DFT results

Formula & Space group & Method & Remark & Result \\
\hline
Y₂CuIn & Fm3̄m, cubic & DFT (PBE) & - & atomic volume 24.4 Å³ per atom \\
SrLa₃MgNiO₈ & Cm, monoclinic & r2SCAN+U & the magnetic order is undecided & maximum local magnetic moment 0.89 Bohr magnetons; saturation magnetization 0.00 T; energy of the lowest non-ferromagnetic order relative to the ferromagnetic state 0.0 meV per magnetic atom \\
Cu₂GaI₅ & C2, monoclinic & HSE06+D3 & - & magnetic moment per atom 0.00 μB/atom \\
Rb₂WO₄ (dirubidium tungstate) & C2/m, monoclinic & G0W0 with the Bethe-Salpeter equation (from r2SCAN) & - & lowest direct exciton energy (G0W0+BSE) 5.74 eV; calculated electron–hole binding energy counted in the optical gap E_opt 1.81 eV \\
LaRu₂B₂ & I4/mmm, tetragonal & r2SCAN meta-GGA & - & atomic volume 16.1 Å³ per atom \\
Ba₂CoSbO₆ & C2/c, monoclinic & DFT (PBEsol) & - & atomic volume 13.1 Å³ per atom \\
RbMo2Br4Cl3 & C2 & r2SCAN+rVV10 & - & calculated density 4.27 g/cm^3; E_hull (compound itself excluded from the hull) 29 meV per atom; E_coh 3.49 eV per atom \\
LiMn₂F₅ & I4̄2m, tetragonal & r2SCAN meta-GGA & - & calculated density 3.75 g/cm^3; E_hull (compound itself excluded from the hull) 436 meV per atom; E_coh 4.08 eV per atom \\